{"compound": "tetragonal Nb₂Fe", "space_group": "I4/mcm, #140", "method": "MEAM (force field)", "Voigt–Reuss–Hill shear modulus [GPa]": 45.50, "Hill Young's modulus E_H [GPa]": 125.4, "elastic stiffness constant C11 [GPa]": 236.4, "elastic stiffness constant C12 [GPa]": 135.7, "elastic stiffness constant C13 [GPa]": 145.8, "elastic stiffness constant C33 [GPa]": 211.1}
{"compound": "Rb4Ag2PAs", "space_group": "Amm2", "method": "MACE-MPA-0 (machine-learned potential)", "average volume per atom [Å3/atom]": 33}
{"compound": "tetragonal CuZn₈", "space_group": "I4/mmm, #139", "method": "LDA", "N(E) within ~0.4 eV of E_F [states/eV per atom]": 0.300}
{"compound": "In3GaAsSb3", "space_group": "R3m", "system": "(11-20) surface, 6.7 Å film", "method": "PBEsol", "surface energy [J m⁻²]": 0.5}
{"compound": "triclinic NaAgCl₆", "space_group": "P-1, #2", "method": "HSE06+D3(BJ)", "computed max. energy gap near E_F [eV]": 2.281, "computed ε(lowest unoccupied) − ε(highest occupied) [eV]": 1.405}
{"compound": "monoclinic BeZnHg₃Te₅", "space_group": "Pm, #6", "method": "PET-OMAD-S (machine-learned potential)", "average volume per atom [Å3/atom]": 31}
{"compound": "orthorhombic La₂Pd₂Cu", "space_group": "Immm, #71", "method": "r2SCAN", "remark": "without LO-TO splitting", "highest optical phonon frequency at Γ [1/cm]": 169}
{"compound": "cubic NbIr₃", "space_group": "Pm-3m, #221", "system": "Mg at the Ir position, 2.08% Mg doping", "method": "r2SCAN", "a [Å]": 3.903, "doped-site bond distance d_avg, averaged over the 12 nearest neighbours [Å]": 2.796, "change in average atomic volume [%]": 0.264}
{"compound": "cubic VCrFe₂(110) surface", "space_group": "F-43m, #216", "system": "thickness t = 4.0 Å", "method": "SOGGA", "N(E) within ~0.2 eV of E_F [states/eV per atom]": 1.244, "spin polarisation near the Fermi level [%]": 1.19, "largest atomic spin magnetic moment [Bohr magnetons]": 1.724}
{"compound": "rhombohedral Sr₂NiCu", "space_group": "R3m, #160", "system": "neutral Sr vacancy (site 2 of 2), 28-atom supercell, elemental reference states", "method": "BEEF-vdW", "remark": "doubtful: it includes the strain energy of another functional's geometry", "formation enthalpy [eV]": 1.9}
{"compound": "monoclinic Zr₃FeCu(100) surface", "space_group": "C2/m, #12", "system": "thickness t = 3.9 Å", "method": "PBEsol", "work function [eV]": 3.0}
{"compound": "tetragonal Hg₃SeTe₂(100) surface", "space_group": "I-4m2, #119", "system": "thickness t = 4.5 Å", "method": "HSE03", "computed minimum direct energy gap [eV]": 1.559}
{"compound": "tetragonal AuAg₅(110) surface", "space_group": "P4/mmm, #123", "system": "thickness t = 8.2 Å", "method": "HISS", "computed band gap [eV]": 0.0}
{"compound": "trigonal Ga₃AlN₄", "space_group": "P3m1, #156", "system": "C at the N position (site 8 of 8), 4.17% C doping", "method": "PBEsol", "remark": "doubtful: the moment doesn't fit the electron count, so bands are partly filled on this k-mesh", "net spin magnetic moment per cell [Bohr magnetons]": 0.798, "largest atomic spin magnetic moment [Bohr magnetons]": 0.209}
{"compound": "tetragonal TaMo", "space_group": "P4mm, #99", "system": "neutral N interstitial, 24-atom simulation cell", "method": "r2SCAN", "N(E) within ~0.4 eV of E_F [states/eV per atom]": 0.522}
{"compound": "rhombohedral CsRbHCl", "space_group": "R3m, #160", "method": "SevenNet-l3i5 (machine-learned potential)", "lowest ω_opt(Γ) (< 0 if imaginary) [1/cm]": 46.18}
{"compound": "tetragonal Ta₄Cr(100) surface", "space_group": "I4/m, #87", "system": "thickness t = 3.6 Å", "method": "r2SCAN+rVV10", "surface energy [J m⁻²]": 2.9}
{"compound": "BaSrMg4", "space_group": "F-43m", "system": "neutral Mg vacancy, 24-atom cell", "method": "LDA", "N(E) within ~0.4 eV of E_F [states/eV per atom]": 0.820}
{"compound": "triclinic Fe₄Rh₄Ni₅", "space_group": "P-1, #2", "method": "r2SCAN", "N(E) within ~0.4 eV of E_F [states/eV per atom]": 0.680, "spin polarisation near the Fermi level [%]": -35.51, "largest atomic spin magnetic moment [Bohr magnetons]": 3.252}
{"compound": "RbKAg2Te2", "space_group": "P-3m1", "method": "PBEsol", "elastic stiffness constant C13 [GPa]": 10.95, "elastic stiffness constant C33 [GPa]": 25.04, "elastic stiffness constant C44 [GPa]": 11.68, "isotropic Poisson ratio (VRH)": 0.256, "longitudinal sound velocity v_l (polycrystalline) [km s⁻¹]": 3.060, "transverse wave speed c_T in a polycrystalline solid [km s⁻¹]": 1.753}
{"compound": "monoclinic LaO₂(010) surface", "space_group": "C2/m, #12", "system": "thickness t = 10.2 Å", "method": "PBEsol", "surface energy [J m⁻²]": 1.0}
{"compound": "HfTeSe₄", "system": "S at the Se position (next to 2 Hf and 1 Te) in a sheet, 1-in-24 replacement", "method": "optPBE-vdW", "valence band maximum below the vacuum level [eV]": 5.9}
{"compound": "FeIr4Rh3", "space_group": "C2/m", "system": "(010) surface, 6.7 Å film", "method": "r2SCAN", "surface energy [J m⁻²]": 2.8}
{"compound": "tetragonal K₂NbCl₆", "space_group": "P4/mnc, #128", "system": "I at the Cl position (1-fold site), 1-in-24 replacement", "method": "r2SCAN+SOC", "N(E) within ~0.4 eV of E_F [states/eV per atom]": 0.781}